{"formula": "α-cristobalite SiO2(101) surface with 4.9 single silanol groups per nm²", "case": "surface O atom (bonded to Si, and to Co of the adsorbate; 0.3 Å below the adsorbate-free surface's top heavy atom) beside the adsorbed product of the step O-Co(C5H5)* + H2S → O-Co(SH)* + CpH (earlier: CoCp2 binds at O-H and loses Cp as CpH), adsorbate coverage of 0.61 per nm²", "xc": "PBEsol ΔSCF on r2SCAN+rVV10 geometries", "remark": "its lab check passed, but had no case like this; the product may have lower forms", "core-level O 1s binding energy (from the vacuum level of the adsorbate-free surface, calibrated to one measured line) [eV]": 536.14, "core-level O 1s binding-energy shift (relative to the substrate's own line) [eV]": -1.80}
{"formula": "amorphous HfO2 with a surface fluorine density of 6.7 nm⁻²", "case": "surface O atom (bonded to 3 Hf, and to Cl of the adsorbate; 2.6 Å below the adsorbate-free surface's top heavy atom) beside intact adsorbed ClF3, adsorbate coverage of 0.84 per nm²", "xc": "PBEsol ΔSCF on r2SCAN+rVV10 geometries", "remark": "its lab check passed, but had no case like this; one small patch, and a learned potential made the glass; the surface is metastable, as it has a lower form; partly dissociated, with a bond stretched by over 18%; at best metastable, as a reacted form is lower", "core-level O 1s binding energy (from the vacuum level of the adsorbate-free surface, calibrated to one measured line) [eV]": 536.62, "core-level O 1s binding-energy shift (relative to the substrate's own line) [eV]": 0.84}
{"formula": "amorphous InGaZnO4 with 6.9 OH per nm²", "case": "surface O atom (bonded to Ga and In, and to Zn of the adsorbate; 0.4 Å below the adsorbate-free surface's top heavy atom; one of 2 alike) beside the adsorbed product of the step O-H* + O-ZnEt* → (O)2Zn* + C2H6 (earlier: ZnEt2 binds at O-H and loses Et as C2H6), coverage 0.86 per nm²", "xc": "HSE06 ΔSCF on r2SCAN+rVV10 geometries", "remark": "its lab check passed, but had no case like this; one small patch, and a learned potential made the glass; the surface is metastable, as it has a lower form; the product may have lower forms", "core-level O 1s binding energy (from the vacuum level of the adsorbate-free surface, calibrated to one measured line) [eV]": 534.99, "core-level O 1s binding-energy shift (relative to the substrate's own line) [eV]": 0.46}
{"formula": "pristine (010) facet of β-phase Ga2O3", "case": "surface O atom (bonded to 4 Ga; 1.6 Å below the adsorbate-free surface's top heavy atom) beside intact adsorbed MoF6, adsorbate coverage of 0.73 per nm²", "xc": "HSE06 ΔSCF on r2SCAN+rVV10 geometries", "remark": "its lab check passed, but had no case like this; the surface is metastable, as it has a lower form; partly dissociated, with a bond stretched by over 18%; at best metastable, as a reacted form is lower; a bond of the surface opens", "core-level O 1s binding energy (from the vacuum level of the adsorbate-free surface, calibrated to one measured line) [eV]": 536.73, "core-level O 1s binding-energy shift (relative to the substrate's own line) [eV]": 0.44}
{"formula": "bare hexagonal La2O3(0001)", "case": "surface O atom (bonded to 3 La, and to Hf of the adsorbate; 0.4 Å above the adsorbate-free surface's top heavy atom) beside intact adsorbed HfCl4, coverage 0.83 per nm²", "xc": "r2SCAN ΔSCF on r2SCAN+rVV10 geometries", "remark": "its lab check passed, but had no case like this; a little less sure, as it converged slowly", "core-level O 1s binding energy (from the vacuum level of the adsorbate-free surface, calibrated to one measured line) [eV]": 535.11}
{"formula": "OH/H-terminated AlN(10-10) (one OH on each top-layer Al, one H on each top-layer N)", "case": "surface O atom (bonded to H and Al, and to Hf of the adsorbate; donating an H bond to O; 0.1 Å above the adsorbate-free surface's top heavy atom) beside intact adsorbed Hf(NMe2)4, adsorbate coverage of 1.08 per nm²", "xc": "HSE06 ΔSCF on r2SCAN+rVV10 geometries", "remark": "its lab check passed, but had no case like this; the surface is metastable, as it has a lower form; at best metastable, as a reacted form is lower", "core-level O 1s binding energy (from the vacuum level of the adsorbate-free surface, calibrated to one measured line) [eV]": 536.31}
{"formula": "bare (0001)-oriented titanium surface", "case": "O atom (bonded to 3 Ti of the surface; one of 2 alike) of reacted RuO4 (split into ORu (on Ti) and 3 × O (on Ti)), adsorbate coverage of 0.84 per nm²", "xc": "PBEsol ΔSCF on r2SCAN+rVV10 geometries", "remark": "its lab check passed, but had no case like this; other products may be lower", "core-level O 1s binding energy (from the Fermi level, calibrated to one measured line) [eV]": 530.60}
{"formula": "bare anatase TiO2(101)", "case": "O atom (bonded to C, and to Ti of the surface) of intact adsorbed CoCp(CO)2, coverage 0.86 per nm²", "xc": "r2SCAN ΔSCF on r2SCAN+rVV10 geometries", "remark": "its lab check passed, but had no case like this", "core-level O 1s binding energy (from the vacuum level of the adsorbate-free surface, calibrated to one measured line) [eV]": 538.91, "core-level O 1s binding-energy shift (relative to the substrate's own line) [eV]": 3.33, "initial-state part of the O 1s shift (relative to the substrate's own line) [eV]": 2.05, "final-state (screening) part of the O 1s shift (relative to the substrate's own line) [eV]": 1.28}
{"formula": "bare TiN(100)", "case": "O atom (bonded to S, and to Ti of the surface; one of 2 alike) of intact adsorbed SO2, coverage 0.86 per nm²", "xc": "PBEsol ΔSCF on r2SCAN+rVV10 geometries", "remark": "its lab check passed, but had no case like this", "core-level O 1s binding energy (from the Fermi level, calibrated to one measured line) [eV]": 530.95}
{"formula": "hydroxylated bixbyite Y2O3(111), with 3.1 bridging OH per nm²", "case": "surface O atom (bonded to Y, and to Ti of the adsorbate; 0.7 Å above the adsorbate-free surface's top heavy atom) beside the adsorbed product of the step O-H* + Ti(NMe2)4 → O-Ti(NMe2)3* + HNMe2, coverage 0.52 per nm²", "xc": "HSE06 ΔSCF on r2SCAN+rVV10 geometries", "remark": "its lab check passed, but had no case like this; the product may have lower forms", "core-level O 1s binding energy (from the vacuum level of the adsorbate-free surface, calibrated to one measured line) [eV]": 534.03, "core-level O 1s binding-energy shift (relative to the substrate's own line) [eV]": 1.22}
{"formula": "hydroxylated α-Al2O3(0001) (15.3 bridging OH/nm²)", "case": "surface O atom (bonded to H and 2 Al, and to Co of the adsorbate; donating 2 H bonds to O; level with the adsorbate-free surface's top heavy atom) beside the adsorbed product of the step O-H* + CoCp(CO)2 → O-Co(CO)2* + CpH, adsorbate coverage of 0.73 per nm²", "xc": "PBEsol ΔSCF on r2SCAN+rVV10 geometries", "remark": "its lab check passed, but had no case like this; the product may have lower forms", "core-level O 1s binding energy (from the vacuum level of the adsorbate-free surface, calibrated to one measured line) [eV]": 536.35, "core-level O 1s binding-energy shift (relative to the substrate's own line) [eV]": 2.01}
{"formula": "p(2×2) asymmetric-dimer phase of clean Si0.5Ge0.5(100)", "case": "O atom (bonded to 2 Si of the surface) of reacted RuO4 (split into ORu (on Ge and Si), 2 × O (on Ge and Si) and O (on Si)), adsorbate coverage of 0.82 per nm²", "xc": "PBEsol ΔSCF on r2SCAN+rVV10 geometries", "remark": "its lab check passed, but had no case like this; one random arrangement of the alloy; other products may be lower", "core-level O 1s binding energy (from the vacuum level of the adsorbate-free surface, calibrated to one measured line) [eV]": 536.41}